{"compound": "Ce-doped BaZrO3 perovskite (1 Ce replacing Zr per 8 f.u.)", "system": "R-3 phase, no external stress, a ≤ b ≤ c in pseudocubic notation", "method": "PBEsol on r2SCAN+rVV10 geometries", "remark": "not checked against measurements", "average Born effective charge of Ce along the a axis [e]": 5.63, "mean Born charge of cerium in the b direction [e]": 5.63, "mean Ce Born charge Z* parallel to the c axis [e]": 5.63, "average Born effective charge of O along the a axis [e]": -2.93, "mean Born charge of oxygen in the b direction [e]": -2.93, "mean O Born charge Z* parallel to the c axis [e]": -2.93}
{"compound": "the reaction CH3CH2I* → CH3CHI* + H* on Mo(110) precovered with 10.7 CO per nm²", "system": "1.12 nm² cell", "method": "RPBE//rev-vdW-DF2", "remark": "the reactant is unbound in this method, so this means little", "Ea from the adsorbed reactant [eV]": 2.21}
{"compound": "zinc-blende InP", "space_group": "F-43m, cubic", "system": "complex of antisite P on the In sublattice and antisite P on the In sublattice, charge +1, spin 1/2, about C1 symmetry, nucleus: In with 4 P at 2.54 to 2.67 Å, 2.55 Å from the atom with the most spin", "method": "DD-PBE0 on HSE06 geometries", "remark": "this charge is never the stable one; the isotropic part lacks core polarization", "indium-115 isotropic HFC constant [MHz]": 200, "¹¹⁵In dipolar hyperfine coupling T (A∥ = A_iso + 2T) [MHz]": 10.3}
{"compound": "intermediate of the gas-phase ligand exchange Cu(dmap)2 + SiH2Cl2 → CuH(dmap) + SiHCl2OCH(CH2N(CH3)2)(CH3)", "system": "doublet, with both the old and the new bonds; dmap: 1-dimethylamino-2-propoxide", "method": "ωB97X-D3(BJ)", "d(Si–O) for the bond formed by the reaction [Å]": 1.74, "Si–O Mayer BO (bond made in the reaction)": 1.48}
{"compound": "SiH2Cl2* dissociation to SiHCl2* and H* on CH3CH(CH3)O-precovered (4.4 nm⁻²), Si-terminated C54-TiSi2(111)", "system": "1.36 nm² surface supercell", "method": "harmonic transition-state theory on rev-vdW-DF2", "remark": "this method missed its lab check on clean surfaces' barriers; the surface itself rearranges; the layer rearranges into a higher form than its reference, and a lower one may exist; an adsorbed state may be short-lived; the layer has a lower arrangement that the search missed; counts from the reactant's rearranged layer; the top may be too high, as its layer is in a higher form than the reactant's; the search may have missed a lower arrangement of the layer; getting through the layer probably has a higher barrier", "base-10 logarithm of the per-site reverse rate constant in s⁻¹ at 300 °C and unit coverages": 7.1}
{"compound": "SiClI2(ads) → SiI2(ads) + Cl(ads) on Si-terminated Mo5Si3(110)", "method": "harmonic transition-state theory on r2SCAN+rVV10//rev-vdW-DF2", "remark": "the same calculation in rev-vdW-DF2 missed its lab check on barriers", "log10 of the forward rate constant in s⁻¹ at 200 °C": 7.9, "log10 of the forward rate constant in s⁻¹ at 300 °C": 8.7, "log10 of the forward rate constant in s⁻¹ at 400 °C": 9.3, "base-10 logarithm of the per-site reverse rate constant in s⁻¹ at 300 °C and unit coverages": 1.0}
{"compound": "rutile SnO2", "space_group": "P42/mnm", "system": "Zr on Sn's site, neutral", "method": "HSE06 (partly with r2SCAN force constants) + T-matrix", "remark": "not checked against measurements", "lowest resonant phonon-scattering frequency, sharp or broad, from the scattering phase shifts [THz]": 3.1}
{"compound": "first activated complex formed when an aqueous HF2⁻ ion breaks the germanium–oxygen bond of the GeO2 model compound Ge(OH)3-OGe(OH)3", "system": "6 further explicit waters, etchant at 1 mol/L, associative path; at this point: Ge-F forms", "method": "B3LYP-D4/C-PCM", "Ge–O_LG distance (LG: leaving group) [Å]": 1.764, "imaginary frequency magnitude [cm-1]": 97, "forming Ge–F bond distance [Å]": 2.530, "∠(incoming group···central atom–leaving group) [degrees]": 83}
{"compound": "hydroxylated monoclinic HfO2(-111), with 2.3 terminal OH and 2.3 bridging OH per nm²", "system": "reaction O-H* + O-SiH2(NEt2)* → (O)2SiH2* + HNEt2 (later ligand exchange; following O-H* + SiH2(NEt2)2 → O-SiH2(NEt2)* + HNEt2; the grafted Si is bonded to one O of the surface), 1.31 nm² cell", "method": "rev-vdW-DF2//r2SCAN+rVV10", "remark": "r2SCAN+rVV10 missed its lab check on barriers; other bonds change too", "Ea [eV]": 0.68, "reverse energy barrier from the product state before desorption [eV]": 0.23}
{"compound": "tantalum nitride Ta5N6", "space_group": "P63/mcm, hexagonal", "system": "Cd interstitial", "method": "optB86b-vdW on r2SCAN geometries", "remark": "not checked against measurements", "E_sol(Cd) vs. bulk Cd [eV]": 4.28}
{"compound": "substitutional Zn on an Si site near the amorphous SiO2/amorphous InGaZnO4 interface", "system": "a-SiO2 side, 5.7 Å from interface 2, site with 4 O nearest neighbors", "method": "r²SCAN", "remark": "one site in one model; includes a wider rearrangement of the stack; involves a charge at which the stack's own anions bond to each other; the same calculation in HSE06 missed its lab check", "trap energy ET − EV for the 0/-2 transition, with respect to the a-InGaZnO4 valence band [eV]": 1.07}
{"compound": "Si(100)-(2×1) with 0.5 ML OH and 0.5 ML H (one of each on every dimer, OH all on one side of the row)", "system": "band of the Hf-N stretch of N bonded to two C and Hf (3 modes per cell) at the reacting site after the step O-H* + Hf(NEtMe)4 → O-Hf(NEtMe)3* + HNEtMe, 1.2 nm² supercell", "method": "GGA-PBEsol", "remark": "the product may have lower forms", "average length of the stretching bonds [Å]": 2.038}
{"compound": "4H-SiC", "system": "complex of Cl substituting for C and the F interstitial, k configuration on the C sublattice, M(q = +2) = 0 μ_B, M(q = +1) = 1 μ_B", "method": "DD-r2SCAN", "remark": "such values missed their lab check", "free-to-bound emission linewidth at 0 K (electron capture in charge state +2) [eV]": 0.29, "luminescence band width at 0 K for capture of a hole by the defect with charge +1 [eV]": 0.47}
{"compound": "gaseous GaMe(PH3)", "system": "name: methyl(phosphine)gallium", "method": "binary-encounter-Bethe (BEB) theory on G0W0 levels//ωB97X-D3(BJ)", "remark": "not checked against measurements", "total electron ionization cross section at 8 eV [Å²]": 0.185, "total electron ionization cross section at 10 eV [Å²]": 0.809, "total electron ionization cross section at 12 eV [Å²]": 1.60, "total electron ionization cross section at 15 eV [Å²]": 3.20, "total electron ionization cross section at 20 eV [Å²]": 6.18, "total electron ionization cross section at 30 eV [Å²]": 9.88}
{"compound": "an extra Co atom in amorphous GeSe", "system": "mean over cells' lowest sites", "method": "DD-PBE0 on r2SCAN geometries", "remark": "not checked against measurements; a learned potential made the glass; an electronic state is unsure", "trap level Et − Ev (1−/0) [eV]": 0.86}
{"compound": "Ir(111) (clean)", "system": "band of the Ir-Si stretch of Si bonded to three C and Ir (mixed with the skeletal bend at Si bonded to three C and Ir; one mode per cell) at the reacting site after the step SiHMe3 → SiMe3* + H*, 1.0 nm² supercell", "method": "r2SCAN+rVV10", "remark": "such values missed their lab check in r2SCAN+rVV10; the product may have lower forms", "harmonic normal-mode frequency [cm-1]": 311, "harmonic wavenumber with deuterium substituted for hydrogen [cm-1]": 284}